Calculated properties

crystal & system & method & remark & result \\
\hline
2-butyne adsorbed on hydroxylated α-Al2O3(0001), with 15.3 bridging OH per nm² & molecular adsorbate, areal density 0.73 nm⁻² & r2SCAN+rVV10 & - & energy cost of deforming the surface to its adsorbed geometry 0.02 eV; E(adsorbate in adsorbed geometry) − E(relaxed free adsorbate) 0.01 eV; interaction energy of adsorbate and substrate frozen in their adsorbed geometries -0.58 eV; change in nonlocal dispersion energy on adsorption -0.26 eV \\
C$_{2}$H$_{2}$ adsorbate on the (101) surface of α-cristobalite SiO$_{2}$ bearing 2.4 Me3SiO– and 2.4 OH groups per nm² & molecular adsorbate, areal density 0.61 nm⁻² & r2SCAN+rVV10 & one of several forms of this termination; at best metastable, as a reacted form is lower in r2SCAN+rVV10 & energy cost of deforming the surface to its adsorbed geometry 0.09 eV; E(adsorbate in adsorbed geometry) − E(relaxed free adsorbate) 0.00 eV; interaction energy of adsorbate and substrate frozen in their adsorbed geometries -0.44 eV; change in nonlocal dispersion energy on adsorption -0.18 eV; adsorption ΔZPE 0.04 eV; highest harmonic vibrational frequency of the adsorbate 3480 cm-1 \\
Hf(OiPr)4 adsorbed on hydroxylated monoclinic HfO2(-111), with 2.3 terminal OH and 2.3 bridging OH per nm² & molecular adsorbate, areal density 0.57 nm⁻² & r2SCAN+rVV10 & - & energy cost of deforming the surface to its adsorbed geometry 1.21 eV; E(adsorbate in adsorbed geometry) − E(relaxed free adsorbate) 1.70 eV; interaction energy of adsorbate and substrate frozen in their adsorbed geometries -7.16 eV; change in nonlocal dispersion energy on adsorption -1.26 eV \\
Mo(NtBu)2(NMe2)2 adsorbed on Si(100)-(2×1), with one OH and one H on each dimer, and every OH on the same side of the row & molecular adsorbate, areal density 0.42 nm⁻² & r2SCAN+rVV10 & at best metastable, as a reacted form is lower in r2SCAN+rVV10 & energy cost of deforming the surface to its adsorbed geometry 0.29 eV; E(adsorbate in adsorbed geometry) − E(relaxed free adsorbate) 0.16 eV; interaction energy of adsorbate and substrate frozen in their adsorbed geometries -1.45 eV; change in nonlocal dispersion energy on adsorption -0.60 eV \\